When ordered InP₀.₁₂₅As₀.₈₇₅ (Pm, #6) is calculated with B1WC, the calculated widest gap near the Fermi level is 0.233 eV and the calculated gap between filled and empty levels is 0.233 eV.

We ran HSE06+D3 on a nanosheet of RhTeBr (C2/m, #12) (2 ML) and found that its cleavage energy is 0.3 J/m2.

When TiCoCu₂ (Fmmm, #69) is calculated with PBEsol, the density of states within about 0.4 eV of the Fermi level is 0.427 states/eV per atom, the shear modulus (Hill average) is 72.40 GPa, the Young's modulus (Hill average) is 192.5 GPa, the Poisson's ratio (Hill average) is 0.330, the longitudinal speed of sound in a polycrystal is 5.879 km/s and the transverse speed of sound in a polycrystal is 2.963 km/s.

We ran PET-OMat-S (machine-learned potential) on GaGe₂Bi (I-42d, #122) and found that its volume is 29 Å³/atom.

When Cs₂TlAs(010) surface (P2₁/m, #11) (film thickness 5.0 Å) is calculated with r²SCAN, the electron affinity is 0.8 eV.

When Bi substituting for Te (site 4 of 8) in Mg3Cd5Te8 (Pm) (1 in 16) is calculated with LDA (remark: doubtful), the net spin moment of the cell is 0.338 μB and the largest spin moment on one atom is 0.120 μB.

We ran HSE06 on TiVO₄ (Imm2, #44) and found that its largest spin moment on one atom is 0.858 μB.

We ran OFR2 on Al at the Sn position (AlSn) (5-fold site) in Sr₂Rh₄ZnSn₃ (P-4m2, #115) (with 16.7% aluminum) and found that its density of states within about 0.4 eV of the Fermi level is 0.459 states/eV per atom.

We ran MS-B86bl on P substituting for Se (site 2 of 2) in Cd3SSe2 (P31m) (1 in 12) (remark: doubtful: it includes the strain energy of another functional's geometry) and found that its substitution energy is 2.3 eV.

We ran r²SCAN on Y at the Ba position (YBa) (10-fold site) in Ba₃AlO₅ (I4/mcm, #140) (on 1 of 24 sublattice sites) (remark: doubtful: the result may have an error that comes from the set-up or the analysis) and found that its mean distance from the doped site to its 10 nearest neighbours is 2.762 Å.

We ran r²SCAN on Ge₃Se₂Te(010) surface (P2₁/m, #11) (film thickness 4.0 Å) (remark: doubtful: it includes the strain energy of another functional's geometry) and found that its surface energy is 0.1 J/m2.

We ran PBEsol+SOC on a (001) film of NdTe (about 10 Å thick, with Y for the outermost Nd) and found that its net magnetic moment is 0.6 μB/atom.

When Te at the I position (TeI) in Ba₂AgO₆I (R-3, #148) (on 1 of 4 sublattice sites) is calculated with DSH (remark: doubtful), the net spin moment of the cell is 0.250 μB and the largest spin moment on one atom is 0.042 μB.

We ran r²SCAN on In at the Ag position (InAg) in AuAg₂Sn (P4/mmm, #123) (on 1 of 16 sublattice sites) (remark: doubtful) and found that its substitution energy is 0.1 eV.

We ran HSEsol on a neutral Hf monovacancy (VHf) (next to 6 S) in a sheet of Hf₂SnS₅Se (27-atom simulation cell) and found that its calculated widest gap near the Fermi level is 1.808 eV and its calculated gap between filled and empty levels is 1.808 eV.

When Se36S17I (C2) is calculated with r2SCAN+rVV10, the calculated widest gap near the Fermi level is 0.620 eV and the calculated gap between filled and empty levels is 0.206 eV.